According to HSE06+D3, a sheet of InGaS2Se [Cmc21] (2 layers) has an electron affinity χ of 4.31 eV.
According to r²SCAN, the (001) facet of Li2O [P4_2/mnm, #136] (10.7-Å-thick slab) has an electron affinity χ of 1.45 eV.
According to r²SCAN, the (0001) facet of CdO [P6_3/m, #176] (7.4-Å-thick slab) has an electron affinity χ of 4.67 eV.
At the vdW-DF3-opt2 level, the (11-20) facet of Cs4HgP2 [R-3m, #166] (15.3-Å-thick slab) shows an electron affinity χ of 2.32 eV.
At the N12 level, the (110) facet of CsPdBr3 [C2/c, #15] (6.3-Å-thick slab) shows an electron affinity χ of 3.76 eV.
At the HSE level, the (110) surface of MgTiIrAl [F-43m] (4.4 Å film) shows an electron affinity χ of 3.96 eV.
According to HSE, a free-standing 2D crystal of CuBiSeTe has an electron affinity χ of 4.46 eV.
At the r2SCAN+D3(BJ) level, a sheet of Hf3S2Se2Te2 [C2] (1 layer) shows an electron affinity χ of 4.89 eV.
According to HSE, the (110) facet of Pb3SnSe3Te [P4mm, #99] (12.6-Å-thick slab) has an electron affinity χ of 3.35 eV.
According to GGA-PBEsol, the (001) facet of BaSe3 [Cmcm, #63] (14.6-Å-thick slab) has an electron affinity χ of 3.93 eV.
At the GGA-PBEsol level, the (100) facet of SrCuNiF6 [C2, #5] (10.8-Å-thick slab) shows an electron affinity χ of 5.94 eV.
According to HSE, a B-on-Ge substitution (site 3 of 4) in a sheet of ordered GeS0.25Se0.75 (1 of 16 replaced) has an electron affinity χ of 3.46 eV.
At the r²SCAN level, the (001) facet of LaSeO3F [P2_1/m, #11] (13.4-Å-thick slab) shows an electron affinity χ of 1.25 eV.
According to HISS, the (101) facet of Tl2PtCl4Br2 [I4/mmm, #139] (5.7-Å-thick slab) has an electron affinity χ of 4.50 eV.
At the HISS level, the (010) facet of Ba2CN2I2 [C2/m, #12] (9.5-Å-thick slab) shows an electron affinity χ of 1.46 eV.
At the GGA-PBEsol level, the (010) surface of ZnSiO3 [Pnc2] (3.6 Å film) shows an electron affinity χ of 3.93 eV.
According to r²SCAN, a free-standing 2D crystal of ordered PtS0.75Se1.25 (remark: doubtful) has an electron affinity χ of 4.40 eV.
At the HSE level, the (100) facet of Mg2MnSe3 [Imm2, #44] (8.4-Å-thick slab) (remark: not the ground state) shows an electron affinity χ of 3.17 eV.
At the GGA-PBEsol level, the (010) facet of CsAgSe4 [P2_12_12_1, #19] (8.9-Å-thick slab) (remark: doubtful: the cell's symmetry or starting geometry may have kept it from a lower structure) shows an electron affinity χ of 3.80 eV.
According to r²SCAN, the (010) facet of ZnTiO3 [Cmc2_1, #36] (6.8-Å-thick slab) has an electron affinity χ of 3.97 eV.
At the r²SCAN level, the (11-20) surface of ZrPd2O6 [P-31m] (5.1 Å film) shows an electron affinity χ of 6.31 eV.
According to r²SCAN, an O-on-S substitution in a sheet of SnS2 (1 of 24 replaced) has an electron affinity χ of 5.16 eV.
At the GGA-PBEsol level, the (11-20) facet of SnZrBr6 [R-3, #148] (13.6-Å-thick slab) (remark: doubtful: the cells may differ in a second way, such as a distortion that only some of them made, so their differences needn't come from the stated change) shows an electron affinity χ of 4.49 eV.
According to HISS, the (010) facet of YScIn2N4 [P2_1/m, #11] (5.0-Å-thick slab) has an electron affinity χ of 2.72 eV.
According to GGA-PBEsol, the (10-10) facet of MgAgCl3 [P-31m, #162] (22.7-Å-thick slab) has an electron affinity χ of 4.05 eV.
According to HSE, the (010) facet of MgCdHg3Te5 [Imm2, #44] (9.2-Å-thick slab) has an electron affinity χ of 3.96 eV.
At the r2SCAN+rVV10 level, the (100) surface of Pb3Sn2SeTe4 [Imm2] (4.5 Å film) shows an electron affinity χ of 3.53 eV.
At the AM05 level, the (10-10) surface of MgPb3S2Se2 [R-3m] (3.6 Å film) shows an electron affinity χ of 4.01 eV.
At the vdW-DF-cx level, the (001) surface of Na4UO5 [I4/m] (9.2 Å film) shows an electron affinity χ of 2.06 eV.
According to HISS, the (010) facet of BiSb3Te6 [P2_1/m, #11] (6.4-Å-thick slab) has an electron affinity χ of 4.21 eV.
According to GGA-PBEsol, the (11-20) surface of HgZn4Se2Te3 [R3m] (6.3 Å film) has an electron affinity χ of 3.80 eV.
At the HSE level, the (100) facet of SrAuP [Immm, #71] (8.6-Å-thick slab) shows an electron affinity χ of 3.06 eV.